DFT results

PBE gives Sr3Al2Sn2 intermetallic [Immm] (biaxially strained by +4.5% in the (001) plane) a calculated band gap of 0.00 eV.